First-principles data

r2SCAN meta-GGA gives rhombohedral ScHf4Se8 [R-3m] an interband ε2 (0.5 eV) of 6.6, an interband ε2 (0.75 eV) of 6.7, an interband ε2 (1 eV) of 2.3, an interband ε2 (1.25 eV) of 3.5, an interband ε2 (1.5 eV) of 4.0 and an interband ε2 (2 eV) of 2.2.

r2SCAN meta-GGA predicts that orthorhombic La2PtIn [Cmcm] has an interband ε2 (3 eV) of 7.7 and an interband ε2 (5 eV) of 6.6.

r2SCAN meta-GGA gives tetragonal Ir2InB2 [I4/mmm] an interband ε2 (3 eV) of 16 and an interband ε2 (5 eV) of 14.

r2SCAN meta-GGA predicts that tetragonal TiCd [P4/nmm] has an interband ε2 (0.5 eV) of 33, an interband ε2 (0.75 eV) of 42, an interband ε2 (1 eV) of 47, an interband ε2 (1.25 eV) of 32, an interband ε2 (1.5 eV) of 25 and an interband ε2 (2 eV) of 24.

r2SCAN meta-GGA predicts that Mg6Zn6In [Immm] has an interband ε2 (0.5 eV) of 166, an interband ε2 (0.75 eV) of 103, an interband ε2 (1 eV) of 68, an interband ε2 (1.25 eV) of 47, an interband ε2 (1.5 eV) of 32 and an interband ε2 (2 eV) of 15.

r2SCAN meta-GGA predicts that cubic Hf4N [Pm-3m] has an interband ε2 (0.5 eV) of 39, an interband ε2 (0.75 eV) of 28, an interband ε2 (1 eV) of 22, an interband ε2 (1.25 eV) of 24, an interband ε2 (1.5 eV) of 27 and an interband ε2 (2 eV) of 19.

r2SCAN meta-GGA predicts that monoclinic YNi3P2 [C2/m] has an interband ε2 (3 eV) of 10 and an interband ε2 (5 eV) of 7.8.

r2SCAN meta-GGA gives orthorhombic NdPtGe2 [Immm] an interband ε2 (3 eV) of 16 and an interband ε2 (5 eV) of 9.9.

r2SCAN meta-GGA gives monoclinic Sr2CuIn3 [Cm] an interband ε2 (0.5 eV) of 30, an interband ε2 (0.75 eV) of 32, an interband ε2 (1 eV) of 31, an interband ε2 (1.25 eV) of 22, an interband ε2 (1.5 eV) of 25 and an interband ε2 (2 eV) of 24.

r2SCAN meta-GGA predicts that tetragonal YAu6Si2 [P4/mmm] has an interband ε2 (3 eV) of 14 and an interband ε2 (5 eV) of 5.3.

r2SCAN meta-GGA gives orthorhombic LaNi6Zn6 [Immm] an interband ε2 (0.5 eV) of 97, an interband ε2 (0.75 eV) of 60, an interband ε2 (1 eV) of 49, an interband ε2 (1.25 eV) of 36, an interband ε2 (1.5 eV) of 29 and an interband ε2 (2 eV) of 18.

r2SCAN meta-GGA gives Cu6AgZn12 [R-3] an interband ε2 (0.5 eV) of 48, an interband ε2 (0.75 eV) of 13, an interband ε2 (1 eV) of 6.4, an interband ε2 (1.25 eV) of 6.1, an interband ε2 (1.5 eV) of 12 and an interband ε2 (2 eV) of 18.

r2SCAN meta-GGA gives monoclinic Pt8B2P [C2/m] an interband ε2 (0.5 eV) of 79, an interband ε2 (0.75 eV) of 62, an interband ε2 (1 eV) of 46, an interband ε2 (1.25 eV) of 33, an interband ε2 (1.5 eV) of 25 and an interband ε2 (2 eV) of 22.

r2SCAN meta-GGA predicts that Sc2NbRh5B2 [P4/mbm] has an interband ε2 (0.5 eV) of 37, an interband ε2 (0.75 eV) of 31, an interband ε2 (1 eV) of 29, an interband ε2 (1.25 eV) of 23, an interband ε2 (1.5 eV) of 21 and an interband ε2 (2 eV) of 22.

r2SCAN meta-GGA predicts that triclinic Ni2Ru2Ir5 [P-1] has an interband ε2 (3 eV) of 19 and an interband ε2 (5 eV) of 6.3.

r2SCAN meta-GGA gives trigonal AgCuGeF6 [P-31c] an interband ε2 (0.5 eV) of 0.36, an interband ε2 (0.75 eV) of 0.49, an interband ε2 (1 eV) of 0.45, an interband ε2 (1.25 eV) of 0.38, an interband ε2 (1.5 eV) of 0.32 and an interband ε2 (2 eV) of 0.25.